Simulation summary

## low-density non-crystalline InGaZnO4 (mass density 4.75 g/cm³), O atom (of a hydroxyl; neighbours Ga at 1.92 Å (which has 4 O), Ga at 1.96 Å (4 O); H at 0.967 Å; 0.97 Å from the defect) at an O vacancy holding two H (charge +2; as one H on metal and a hydroxyl; the missing O was bonded to 2 In and 1 Ga; nearest metals Ga at 1.7 Å, In at 2.0 Å, In at 2.4 Å, Ga at 3.3 Å and Zn at 3.8 Å)
HSE06 on r2SCAN geometries results
remark: such values missed their lab check; a learned potential made the glass
quadrupole coupling C_Q of ¹⁷O: 8.22 MHz
field-gradient asymmetry η: 0.64